We ran r2SCAN+rVV10 on Cd<sub>4</sub>InLi<sub>8</sub>SbSn<sub>2</sub>Te<sub>16</sub> in Pm, no. 6 (treated as non-magnetic) and found that its E<sub>f</sub> is -0.58 eV atom⁻¹.
When GeSi<sub>3</sub>Ti<sub>2</sub> in Amm2, no. 38 is calculated with r2SCAN, the E<sub>f</sub> is -0.49 eV atom⁻¹.
We ran r2SCAN+rVV10 on La<sub>6</sub>S<sub>22</sub>Sn<sub>6</sub>V<sub>5</sub> in P-1, no. 2 and found that its E<sub>f</sub> is -1.53 eV atom⁻¹.
When calcium strontium orthosilicate (SrCaSiO<sub>4</sub>) in Pnma, no. 62 is calculated with r2SCAN, the E<sub>f</sub> is -3.26 eV atom⁻¹.